Calculated properties

ZrVB4 (#55) was studied in r²SCAN (remark: the magnetic order is undecided), where its largest atomic magnetic moment equals 0.24 μB, its μ_0M_s equals 0.00 T, its magnitude of the spin polarisation P at the Fermi energy equals 0.00 % and its energy change from FM to the most stable non-FM ordering equals -1 meV per magnetic atom. A H_i center in InSe (#164) was studied in r²SCAN+rVV10, against HSE06's band edges, where its EC − ED equals 0.40 eV, its acceptor transition level relative to the valence band maximum equals 0.59 eV, its depth of the deepest CTL from the closest band edge equals 0.40 eV and its defect formation energy of interstitial hydrogen in the +1 charge state for EF at the top of the valence band equals 1.25 eV.